Calculated properties

Calculations on Al6BAs7 (space group R3m) with DFT-r2SCAN yield an a-axis lattice constant of 3.936 Å, a cell parameter along the c axis of 67.79 Å, a density of 3.818 g/cm3 and a mean distance to the closest neighbouring atom of 2.374 Å.
Calculations on TiCrNiAl (space group F-43m) (+2.4% uniaxial strain along [001]) with DFT-PBEsol yield an average volume per atom of 12.8 Å³ per atom.
Calculations on tetragonal TiNbCu$_3$Al$_3$ (space group P4mm) with DFT-PBEsol yield a bulk modulus of 132 GPa.
With AM05, we obtain for Ca2TlIO6 (space group R3) an average volume per atom of 15.8 Å³ per atom.
Calculations on tetragonal Ba$_2$HfS$_2$Se$_2$ (space group I4/mmm) (+2.4% biaxial strain parallel to (001)) with DFT-HSE06 yield an a-axis lattice constant of 5.079 Å, a cell parameter along the c axis of 16.20 Å, a density of 5.366 g/cm3, a mean distance to the closest neighbouring atom of 2.767 Å, a shortest S nearest-neighbour distance of 2.539 Å and a largest S–ligand distance in the first coordination shell of 2.539 Å.
Calculations on tetragonal AgMg$_2$AlSe$_4$ (space group I$\bar{4}$2m) with DFT (LDA) yield a formation energy of -0.91 eV atom⁻¹.
With r²SCAN+rVV10, we obtain for monoclinic CdSn$_2$I$_6$ (space group C2/m) (-1% [100] uniaxial strain) an E(ε) − E(0) of 0.199 meV atom⁻¹ and a uniaxial stress σ (positive in tension) of -0.144 GPa.
With MACE-MPA-0 (machine-learned potential), we obtain for TiIr (space group Cmcm) a Debye temperature from elastic wave velocities of 335.7 K.
With DFT-PBEsol, we obtain for RuPd3 (space group Pm-3m) a density of states within about 0.2 eV of the Fermi energy of 1.532 states/eV per atom, a mean carrier speed at the Fermi energy of 3.324 10⁵ m/s, a G$_{VRH}$ of 99.38 GPa, a Hill-averaged Young's modulus of 261.6 GPa, a C11 of 321.6 GPa and a C12 of 195.3 GPa.
With vdW-DF2, we obtain for trigonal Ti$_6$In$_2$N (space group P$\bar{3}$m1) (lattice parameters set to Ti$_6$Al$_2$N values) a density of states within about 0.2 eV of the Fermi energy of 1.161 states/eV per atom.
Calculations on orthorhombic HfTi$_2$Ru$_3$Al$_6$ (space group Imm2) with DFT-r2SCAN yield an average volume per atom of 14.8 Å³ per atom.
Calculations on triclinic SnPb$_2$O$_4$ (space group P1) with rVV10 (remark: without LO-TO splitting) yield a highest Γ-point phonon frequency of 615 1/cm.
Calculations on V4ZnSnC2 (space group P-6m2) with PET-MAD-S 1.6 (machine-learned potential) yield a softest optical mode frequency at q = 0 (negative if unstable) of 88.27 1/cm.
Calculations on hexagonal Y$_2$In (space group P6$_3$/mmc) (+2.4% [1$\bar{1}$00] uniaxial strain) with PET-OMat-S (machine-learned potential) (remark: without LO-TO splitting) yield a highest Γ-point phonon frequency of 158 1/cm.
With DFT-r2SCAN, we obtain for KTlO2 (space group R-3m) a softest optical mode frequency at q = 0 (negative if unstable) of 105.6 1/cm, a mean clamped-ion dielectric constant of 4.559 and a zero-frequency electronic refractive index (directional average) of 2.135.
With DFT-PBEsol, we obtain for trigonal BaLaGa$_2$Ge$_2$ (space group P$\bar{3}$m1) (remark: without LO-TO splitting) a highest Γ-point phonon frequency of 242 1/cm.